Task: estimate the HSE06+D3 result for ordered SiS0.5Se1.5 in C2/m, no. 12 (C2/m chemical order, 50% hetero-pairs).
Answer: energy per atom referenced to the Cm atomic arrangement 0.162 meV per atom

Q: What does PET-OMat-S (machine-learned potential) give for ordered SiS1.5Se0.5 in P-1, no. 2 (P-1 chemical order, 0% hetero-pairs) (remark: doubtful: it includes the strain energy of another functional's geometry)?
A: The energy per atom referenced to the Cm atomic arrangement is -1.277 meV per atom.

Q: What does M06-SX give for AgAlSeSO8 in C2/m (C2/m order with 100% unlike pairs) (remark: doubtful: it includes the strain energy of another functional's geometry)?
A: The energy per atom referenced to the Cm atomic arrangement is -4.189 meV per atom.

Task: estimate the HSE result for MnFeAu4Pd3 in P-1 (P-1 order with 100% unlike pairs) (remark: doubtful: it includes the strain energy of another functional's geometry).
Answer: energy per atom referenced to the Cm atomic arrangement -0.385 meV per atom